DFT results

| compound | symmetry | system | functional | formation energy E_f [eV] |
|---|---|---|---|---|
| ZnGeAs2 | P-4m2 | neutral As vacancy, As-rich | r²SCAN | 2.03 |
| fibrous red phosphorus (P) | - | neutral lattice vacancy (V_P), Wyckoff 2i, x = 0.04, y = 0.95, z = 0.42, phosphorus-rich growth | r2SCAN+rVV10 | 1.37 |
| CaNb4O11 | P6322, hexagonal | neutral O monovacancy (V_O), 4f (1/3, 2/3, z) with z = 0.03, O-rich chemical potentials | r²SCAN | 4.23 |
| Ge6La3N11 | P4bm, tetragonal | neutral La monovacancy (V_La), La-rich growth conditions, 4c site at fractional coordinates (0.18, 0.68, 0.01) | r²SCAN | 8.98 |